First-principles data

| compound | system | theory | remark | initial-state Ga 1s binding-energy shift (relative to its element's mean in the defect-free film) [eV] | initial-state Ga 1s binding-energy shift (relative to the same atom without the defect) [eV] |
|---|---|---|---|---|---|
| amorphous InGaZnO4 with a low mass density of 4.75 g cm⁻³ | Ga atom (neighbours O at 1.84, 1.87 and 1.92 Å; H at 1.60 Å; nearest metal Ga at 3.07 Å; 1.6 Å from the defect) at interstitial H (charge -1; as H on metal; nearest metals Ga at 1.6 Å, Zn at 2.1 Å, Ga at 3.2 Å, Zn at 3.4 Å and In at 3.7 Å) | r²SCAN | not checked against measurements; a learned potential made the glass; usually not the lowest form at this charge; without the cell's charged background, about 0.2 eV higher per unit of positive charge; with the core hole its sign may differ | -0.12 | -0.01 |